First-principles data

r2SCAN run on tetragonal Ir5Ti4Y [#123] finished: absorptive part ε_2 of the interband dielectric function averaged from 800 to 2500 nm = 35